Simulation summary

Within PET-MAD-S 1.6 (machine-learned potential), a neutral Se-site vacancy (V_Se) in Pb7S5Se2 [I4/mmm] (28-atom cell, from the pure elements) is found to have an E_f of 2.43 eV.

A neutral Pd vacancy (next to 3 In and 9 Pd) in Pd5In [R32] (24-atom cell, Pd-rich) was studied in r²SCAN, where its E_f equals 0.96 eV.